Crystal  Space group  Functional  Volume [Å³/atom]
AlScLa$_{2}$O$_{6}$  R-3  CHGNet 0.3.0 (machine-learned potential)  12.3